Computed values

Compound	System	Functional	Remark	Variation of the valence band offset (VBO), taken as the edge of WSe₂ minus that of the polar layer [eV]	Change in conduction band alignment (CBM of WSe₂ referenced to the polar layer's CBM) [eV]	Change in the atom-averaged electrostatic potential difference V(WSe₂) − V(polar layer) [V]
1L-WSe₂ on polar 1L-Ga₂Se₃ (α-In₂Se₃ type)	2×2 on √3×√3 cells, rotated by 30°, the polar layer strained to fit, as the polar layer's dipole switches from away from WSe2 to toward it	HSE06 on r2SCAN+rVV10 geometries	not checked against measurements	-1.226	-1.237	1.214